* Li4Fe2Zr2O9 (Pmma): r2SCAN+U maximum on-site magnetic moment 3.95 Bohr magnetons, saturation magnetization 0.00 T, magnetic energy difference ΔE = E_other − E_FM (lowest-energy other order) -178 meV per magnetic atom
* Nd2Mg3Te5 (P-3m1): r2SCAN+rVV10 heat of formation -1.25 eV atom⁻¹